First-principles data

DFT (r2SCAN) gives V3GaC (#63) an incompressibility of 195 GPa.
r2SCAN+rVV10 predicts that ordered YTe0.2Se0.8 (#12) has an incompressibility of 82 GPa.
DFT-PBEsol gives Hf3C2O (#12) an incompressibility of 235 GPa.
r2SCAN+rVV10 gives Bi2Ge3Te6 (#160) an incompressibility of 32 GPa.
DFT (r2SCAN) gives SrIrSi3 (I4mm) an incompressibility of 112 GPa.
r2SCAN+U+rVV10 predicts that Cr2Si2O7 (#12) has an incompressibility of 197 GPa.
DFT (r2SCAN) gives Ti3Ta2C4 (P-3m1) an incompressibility of 260 GPa.
DFT (r2SCAN) predicts that YPtIn (#189) has an incompressibility of 110 GPa.
DFT (r2SCAN) gives orthorhombic BaCu2S2 an incompressibility of 73 GPa.
DFT (r2SCAN) gives Ni7Sn8 (#10) an incompressibility of 121 GPa.
DFT (r2SCAN) gives DySe (#225) an incompressibility of 89 GPa.
r2SCAN+D4 predicts that SiAs2 (#62) has an incompressibility of 29 GPa.
DFT (r2SCAN) predicts that Ti4ON (#10) has an incompressibility of 199 GPa.
DFT (r2SCAN) gives PaCo12B6 (#166) an incompressibility of 235 GPa.
DFT (r2SCAN) gives NiVO4 (C2/c) an incompressibility of 98 GPa.
r2SCAN+rVV10 gives K5ThF9 (#36) an incompressibility of 35 GPa.
DFT (r2SCAN) predicts that Bi3InO6 (#148) has an incompressibility of 69 GPa.
r2SCAN+rVV10 predicts that tolovkite (IrSbS) has an incompressibility of 158 GPa.
DFT (r2SCAN) predicts that ScHf2Sn (#123) has an incompressibility of 98 GPa.
DFT (r2SCAN) predicts that Ti3MoB4 (#6) has an incompressibility of 243 GPa.
DFT (r2SCAN) gives ScAsTe (#62) an incompressibility of 74 GPa.
DFT (r2SCAN) gives TaMnP (#62) an incompressibility of 201 GPa.
DFT (r2SCAN) gives TcNi2 (#71) an incompressibility of 272 GPa.
DFT (r2SCAN) gives Nd2MgO4 (#62) an incompressibility of 84 GPa.